Simulation summary

Formula  System  Theory  Remark  Quadrupole coupling C_Q of ⁶⁷Zn [MHz]
InGaZnO₄ in the amorphous state  Zn atom (bonded to 4 O; to 5 O without the defect; 2.38 Å from the defect) at an O vacancy (charge +2; the missing O was bonded to 2 In, 1 Ga and 1 Zn; nearest metals Ga at 2.2 Å, Zn at 2.4 Å, In at 2.4 Å, In at 3.0 Å and Zn at 3.4 Å)  LAK on r2SCAN geometries  such values missed their lab check; a learned potential made the glass  -20.2